Simulation summary

When indium aluminum antimonide (In3Al7Sb10) (C222, No. 21) is calculated with r2SCAN with spin-orbit coupling, the ΔSO (r2SCAN+SOC) is 0.674 eV, the valence-band-edge spin splitting calculated with r²SCAN is 0.000 meV, the r2SCAN k-linear spin-splitting coefficient at the VBM is 0.06 eV Å, the Rashba-like share of the spin pattern at the top of the valence band (r2SCAN meta-GGA) is 0.00 % and the proportion of spin along one axis at the top of the valence band (r2SCAN meta-GGA) is 96 %.